Calculated properties

formula; symmetry; theory; atomic volume [Å3/atom]
Ca2TiPt4Ge3; P-4m2; r²SCAN; 18.5
PuH2Cl6; C2/c, No. 15; r2SCAN+rVV10; 25.0
C8H18Cl2N2O2Zn; P-1, No. 2; r2SCAN+rVV10; 9.1
NpO2Br2; I4/mmm, No. 139; r2SCAN+rVV10; 25.7
NaTlPaCl6; P-31c; r2SCAN+rVV10; 31.7
C14H13ClCuN2O6; P-1, No. 2; r2SCAN+rVV10; 9.6
Cs4LaPm3Se8; R-3m, No. 166; r2SCAN+rVV10; 34.2
Na2HI; P4/nmm, No. 129; r²SCAN; 23.5